r²SCAN gives a Zn atom (with a share of the trapped electrons; neighbours O at 2.03, 2.04 and 2.13 Å; nearest metal Ga at 2.56 Å; 1.8 Å from the defect) at an O vacancy (charge 0; the missing O was bonded to 1 In, 1 Ga and 1 Zn; nearest metals Ga at 1.7 Å, Zn at 1.8 Å, In at 2.4 Å, Zn at 3.2 Å and In at 3.4 Å) in amorphous InGaZnO4 (remark: such values missed their lab check; a learned potential made the glass) a quadrupole coupling C_Q of ⁶⁷Zn of 15.4 MHz and a field-gradient asymmetry η of 0.06.